Simulation summary

intermediate in the aqueous cleavage of the Si-O bond of SiF2-O in the ring SiF2O(SiH2O) (a cluster model of strained SiO2) by OH⁻, 3 further explicit waters, etchant at 1 mol/L, associative path; at this point: adduct
functional: ωB97M-V/SMD//B3LYP-D4
WBI of the Si–O bond to the leaving group: 0.65
intrinsic atomic orbital (IAO) charge on the Si center: 1.95 e
leaving-oxygen IAO charge: -1.05 e

transition state in the aqueous cleavage of the Si-O bond of Si(CH3)2(OH)-OSiH3 (a cluster model of a low-k organosilicate) by HF with H3O⁺, 3 further explicit waters, etchant at 1 mol/L, its parts already together, direct path with no adduct; at this point: Si-F forms, Si-O breaks and 3 H transfers
functional: ωB97M-V/SMD//B3LYP-D4
WBI of the Si–O bond to the leaving group: 0.49
intrinsic atomic orbital (IAO) charge on the Si center: 1.69 e
leaving-oxygen IAO charge: -0.95 e
WBI(Si–F, forming): 0.27